DFT results

Calculations on a tetragonal rutile VO2(100) slab (11.3 Å thin film) with DFT-r2SCAN (remark: doubtful: it includes the strain energy of another functional's geometry) yield a surface energy of 0.74 J/m².